Calculated properties

1. Na5SbF2 (P4/mmm), at 12 GPa: LDA atomic volume 15.6 Å^3/atom